First-principles data

PBE0 predicts that Cd3Zn13O16 (space group Pmm2) has a calculated bandgap energy of 2.53 eV.
G0W0 with spin-orbit coupling gives triclinic KSbO(OH)4 (space group P-1, triclinic) a calculated bandgap energy of 6.57 eV.